Simulation summary

## fluorite-type barium fluoride, neutral F vacancy, supercell size: 24 atoms
HSE06@PBE results
remark: doubtful
total magnetic moment per cell: 1 μ_B

## alpha-LiSiNO, neutral Li-on-Si antisite, supercell size: 32 atoms
DFT (PBE) results
total magnetic moment per cell: 3 μ_B
largest local magnetic moment (spin contribution): 0.515 μ_B

## hexagonal ordered AlSe0.5S0.5 (space group P-6m2), neutral Al-on-S antisite, supercell size: 32 atoms
PBE+D3(BJ) results
remark: doubtful: the moment doesn't fit the electron count, so bands are partly filled on this k-mesh
total magnetic moment per cell: 0.812 μ_B
largest local magnetic moment (spin contribution): 0.048 μ_B

## monoclinic ordered Ta0.75Nb0.25NO (space group Cm), C at the N position (next to 1 Nb and 1 Ta), x_C = 8.33%
DFT (PBEsol) results
total magnetic moment per cell: 1 μ_B
largest local magnetic moment (spin contribution): 0.298 μ_B

## monoclinic Ga7FeSe8 (space group Cm), middle dopant pair
PBE+D3(BJ) results
remark: doubtful: the moment doesn't fit the electron count, so bands are partly filled on this k-mesh
total magnetic moment per cell: 6.885 μ_B
largest local magnetic moment (spin contribution): 2.965 μ_B

## SiO2 (space group C2), Ag substituting for Si (site 2 of 3), 1 in 8
DFT (PBE) results
total magnetic moment per cell: 1 μ_B
largest local magnetic moment (spin contribution): 0.141 μ_B

## monoclinic In4Ga3As7 (space group Cm), neutral In vacancy (site 2 of 4), supercell size: 42 atoms
DFT (PBEsol) results
remark: doubtful: the moment doesn't fit the electron count, so bands are partly filled on this k-mesh
total magnetic moment per cell: 0.882 μ_B
largest local magnetic moment (spin contribution): 0.087 μ_B

## tetragonal ordered HfGe0.5Si0.5O4 (space group I-4), neutral Hf vacancy (site 1 of 2), supercell size: 24 atoms
DFT (PBE) results
total magnetic moment per cell: 4 μ_B
largest local magnetic moment (spin contribution): 0.573 μ_B

## gallium antimonide (GaSb), neutral Ga vacancy, supercell size: 32 atoms
DFT (PBE) results
remark: doubtful
total magnetic moment per cell: 0.035 μ_B
largest local magnetic moment (spin contribution): 0.001 μ_B

## boron nitride (BN), Si at the B position in a sheet, 1 of 16 replaced
r²SCAN+rVV10 results
total magnetic moment per cell: 1 μ_B
largest local magnetic moment (spin contribution): 0.251 μ_B

## rhombohedral AlInO3 (space group R3c), neutral Al vacancy, supercell size: 40 atoms
r²SCAN+D3(BJ)-ATM results
total magnetic moment per cell: 3 μ_B
largest local magnetic moment (spin contribution): 0.496 μ_B

## trigonal ordered Sc0.5In0.5N (space group P-3m1), Zn at the In position (site 2 of 2), 1 of 9 replaced
DFT (PBE) results
remark: doubtful
total magnetic moment per cell: 0.496 μ_B
largest local magnetic moment (spin contribution): 0.055 μ_B

## hexagonal Ti3Si3N8 (space group P-6), Sb at the Ti position, 1 of 6 replaced
DFT (PBEsol) results
remark: doubtful
total magnetic moment per cell: 0.077 μ_B
largest local magnetic moment (spin contribution): 0.017 μ_B

## KTaO3 (space group Pm-3m), neutral Ta vacancy, 35-atom cell
mBJ results
total magnetic moment per cell: 5 μ_B
largest local magnetic moment (spin contribution): 0.683 μ_B

## In5PAs4 (space group Cm), neutral In vacancy (site 1 of 5), 30-atom cell
r2SCAN meta-GGA results
remark: doubtful: the moment doesn't fit the electron count, so bands are partly filled on this k-mesh
total magnetic moment per cell: 1.228 μ_B
largest local magnetic moment (spin contribution): 0.181 μ_B

## rhombohedral Al4C3 (space group R-3m), neutral C vacancy (6-fold site), under +1.5% of biaxial strain in the (0001) plane, 49-atom cell
r2SCAN meta-GGA results
total magnetic moment per cell: 2 μ_B
largest local magnetic moment (spin contribution): 0.060 μ_B

## zinc-blende SnC (space group F-43m), B substituting for C, 25% B
DFT (PBEsol) results
remark: doubtful
total magnetic moment per cell: 0.312 μ_B
largest local magnetic moment (spin contribution): 0.078 μ_B

## rhombohedral InGaO3 (space group R32), neutral In vacancy, supercell size: 40 atoms
DFT (PBEsol) results
total magnetic moment per cell: 3 μ_B
largest local magnetic moment (spin contribution): 0.407 μ_B

## GaAlN2 (space group P3m1), Si substituting for Al (site 3 of 3), 16.7% Si
DFT (PBEsol) results
remark: doubtful
total magnetic moment per cell: 0.152 μ_B
largest local magnetic moment (spin contribution): 0.032 μ_B

## 2H-tungsten diselenide, As at the Se position, (0001)-oriented, in-plane biaxial strain of -0.5%, 1 of 16 sites doped
PBE+D3(BJ) results
remark: doubtful
total magnetic moment per cell: 0.222 μ_B
largest local magnetic moment (spin contribution): 0.025 μ_B

## antifluorite potassium sulfide, Bi at the S position, 1 of 8 replaced
r2SCAN meta-GGA results
total magnetic moment per cell: 1.001 μ_B
largest local magnetic moment (spin contribution): 0.349 μ_B

## cubic germanium nitride (Ge3N4) (space group I-43d), neutral N vacancy, supercell size: 28 atoms
DFT (PBE) results
remark: doubtful
total magnetic moment per cell: 0.099 μ_B
largest local magnetic moment (spin contribution): 0.004 μ_B

## rhombohedral manganese selenide (MnSe) (space group R-3m), neutral Mn vacancy, supercell size: 28 atoms
DFT-LDA results
remark: doubtful: the moment doesn't fit the electron count, so bands are partly filled on this k-mesh
total magnetic moment per cell: 3.829 μ_B
largest local magnetic moment (spin contribution): 4.159 μ_B

## monoclinic ordered LuTa0.5Nb0.5O4 (space group P2), Br at the O position (site 1 of 4), 1 of 16 replaced
r²SCAN+rVV10 results
total magnetic moment per cell: 1 μ_B
largest local magnetic moment (spin contribution): 0.379 μ_B

## rhombohedral ScGaAlInO6 (space group R3), Cd at the Al position, 1 of 4 replaced
vdW-DF-C09 results
remark: doubtful: a missing or small moment may come from starting with too little spin, or none
total magnetic moment per cell: 0.000 μ_B
largest local magnetic moment (spin contribution): 0.000 μ_B

## orthorhombic TiSi3O8 (space group Immm), N at the O position (site 2 of 3), 1 of 24 replaced
DFT (PBEsol) results
total magnetic moment per cell: 1 μ_B
largest local magnetic moment (spin contribution): 0.525 μ_B

## α-Si3N4 (space group P31c), S substituting for N (site 4 of 4), 1 in 16
DFT (PBE) results
remark: doubtful: the moment doesn't fit the electron count, so bands are partly filled on this k-mesh
total magnetic moment per cell: 0.885 μ_B
largest local magnetic moment (spin contribution): 0.140 μ_B

## 2H-silicon carbide, neutral Li at an interstitial site, supercell size: 36 atoms
HSEsol results
remark: doubtful
total magnetic moment per cell: 0.248 μ_B
largest local magnetic moment (spin contribution): 0.004 μ_B

## alpha-Al2O3 (space group R-3c), P substituting for O, 1 in 24
r2SCAN meta-GGA results
total magnetic moment per cell: 1 μ_B
largest local magnetic moment (spin contribution): 0.314 μ_B

## rhombohedral ordered AlP0.6As0.4 (space group R3m), Ge at the As position (site 1 of 2), 1 of 8 replaced
DFT (PBEsol) results
remark: doubtful: the moment doesn't fit the electron count, so bands are partly filled on this k-mesh
total magnetic moment per cell: 0.556 μ_B
largest local magnetic moment (spin contribution): 0.124 μ_B

## monoclinic thorium titanate (ThTi2O6) (space group C2/c), In at the Ti position, x_In = 25%
r2SCAN meta-GGA results
total magnetic moment per cell: 1 μ_B
largest local magnetic moment (spin contribution): 0.449 μ_B

## cubic ordered Mg0.5Zn0.5Al2O4 (space group F-43m), neutral H at an interstitial site, supercell size: 28 atoms
DFT (PBE) results
total magnetic moment per cell: 1 μ_B
largest local magnetic moment (spin contribution): 0.304 μ_B